First-principles data

Task: estimate the r²SCAN+rVV10 result for Zn3Ag4 [#139].
Answer: ρ 9.61 g/cm3, E_compound − E_competing phases 14 meV per atom, cohesive energy (E_coh) 2.57 eV atom⁻¹ and DOS at the Fermi level 0.24 per eV per atom

Q: What does r2SCAN give for the (001) facet of Al6TaHf [#123]?
A: The surface energy per unit area is 2.10 J/m².

Q: What does an optimally tuned hybrid (PBE-based) give for Sr4SnO6 [R-3c]?
A: The tuned SR EXX fraction is 25.4 % and the spread of the Wannier function used for tuning is 1.26 Å².

Task: estimate the r2SCAN result for In2SbP [I-42d].
Answer: V/N 30.1 Å³/atom

Q: What does r2SCAN give for InCu5Gd [#62]?
A: The E_f is -0.23 eV atom⁻¹.

Task: estimate the PBEsol result for Pt3Ge [I4/mcm].
Answer: magnetic moment 0.00 μ_B/atom

Task: estimate the r²SCAN+rVV10 result for Cd3Se2S [Cc].
Answer: bulk modulus B 57 GPa

Q: What does r2SCAN give for Ag2In2TeS3 [C2]?
A: The ρ is 5.21 g/cm3, the E_compound − E_competing phases is 20 meV per atom and the cohesive energy (E_coh) is 3.21 eV atom⁻¹.

Q: What does r2SCAN give for IrFe3Zr2 [#166]?
A: The bulk modulus B is 163 GPa.

Task: estimate the r2SCAN result for MnMo4Ta5 [#123].
Answer: γ (most stable face and termination) 2.89 J/m² and work function of the most stable termination of the lowest-energy surface 4.71 eV

Task: estimate the r²SCAN+U result for Ta2NiZn2O8 [#15].
Answer: E_f -2.45 eV atom⁻¹

Task: estimate the HSE06 result for ZnCdSi2As4 [#82].
Answer: theoretical smallest valence-to-conduction band separation at the same k-point 1.70 eV and theoretical band gap with SOC 1.62 eV

Q: What does r2SCAN give for the (001) facet of Pt2Mo-type Ni2Mo [#71] (non-spin-polarized)?
A: The surface energy per unit area is 2.86 J/m².

Task: estimate the r2SCAN result for the (010) facet of Ta16FeZn7N32 [#1].
Answer: surface energy per unit area 1.48 J/m²

Task: estimate the evGW0 from r²SCAN result for Rb2MgCl4 [I4/mmm].
Answer: evGW0 direct band gap 8.84 eV

Q: What does r²SCAN+rVV10 give for the (011) facet of Bi8Ga15CoP8 [#5]?
A: The surface energy per unit area is 0.73 J/m².

Task: estimate the r2SCAN result for CuLa2Si3 [#69].
Answer: magnetic moment 0.00 μ_B/atom

Q: What does r2SCAN give for Ge3As2P [C2/m]?
A: The E_f is -0.05 eV atom⁻¹.

Q: What does the study of adsorption in HSE06+D4 (starting from r²SCAN's structures) give for the (100) facet of Al2CuAgTe4 [#82]?
A: The ΔE_ads(CO) at the HSE06-D4 level is -0.77 eV.

Q: What does r2SCAN give for a dilute Ga impurity in Ti2Ge3Si [#20]?
A: The enthalpy of dissolution per Ga atom is -0.15 eV, the heat of solution of gallium at its solubility limit is -0.06 eV and the Ga-induced volume change per dopant atom is 3.4 Å^3.

Task: estimate the r²SCAN+rVV10 result for Bi2O5Te [#39] (orbitals: Bi O Te).
Answer: proportion of tellurium p states at the top of the valence band of a free-standing single layer 3 %, monolayer CBM Bi(s) fraction 2 %, Bi p-orbital character of the CBM in the freestanding monolayer 28 %, monolayer CBM O(s) fraction 10 %, O p-orbital character of the CBM in the freestanding monolayer 13 % and monolayer CBM Te(s) fraction 0.00 %

Task: estimate the r2SCAN result for PtHf3N [#63].
Answer: ρ 15.06 g/cm3, E_compound − E_competing phases -14 meV per atom, cohesive energy (E_coh) 7.34 eV atom⁻¹ and DOS at the Fermi level 0.43 per eV per atom

Q: What does r2SCAN give for monoclinic strontium monoaluminate?
A: The magnetic moment is 0.00 μ_B/atom.

Task: estimate the r²SCAN+rVV10 result for Zr5Sb3 [Pnma].
Answer: bulk modulus B 117 GPa

Q: What does r²SCAN+rVV10 give for trirutile Ta2CrO6 [#136]?
A: The elastic shear modulus is 111 GPa and the Young's modulus is 288 GPa.

Task: estimate the RPBE result for the (100) facet of Ga5Ge [#65] (remark: relaxed again to a volume 9% larger than its try's).
Answer: E_ads of CO (RPBE) 0.00 eV

Task: estimate the r2SCAN result for Hf12CdCa7O32 [#8].
Answer: magnetic moment 0.00 μ_B/atom

Q: What does HSE06 give for Ca4Sb3 [#220]?
A: The theoretical bandgap energy is 0.00 eV.

Task: estimate the r2SCAN result for the (013) facet of ZnBa2S3 [#62].
Answer: non-dissociative H2 adsorption energy with the r2SCAN functional -0.09 eV

Task: estimate the r2SCAN result for a sulfur interstitial (S_i) in VTi5C5 [#12].
Answer: Eb of one added S atom 1.58 eV, lattice volume expansion due to a single sulfur interstitial 10.0 Å^3 and change in total magnetic moment of the cell on adding one S atom 0.00 Bohr magnetons

Q: What does r²SCAN+U with 4 eV on Fe give for the (10-2) facet of Fe2O4B warwickite [#14] (on: anion, u: Fe 4)?
A: The energy of adsorption Ead of H bound to an anion is -1.69 eV.

Q: What does a fit to the RPA's screening (on r²SCAN's bands) give for Hf3Sr4GeO12 [#2]?
A: The reciprocal screening length is 1.44 Å⁻¹.